Calculations on Al1 Ga2 Zr1 (space group I-4m2) with r²SCAN yield a CIELAB lightness of 76, an a* of -2, a b* of -6 and a chroma C* of 6.